DFT results

NiRh₂Ir₃ (space group C2/c) by DFT (r2SCAN) => site-projected magnetic moment of Ni 0.75 μ_B, site-projected magnetic moment of Rh 0.19 μ_B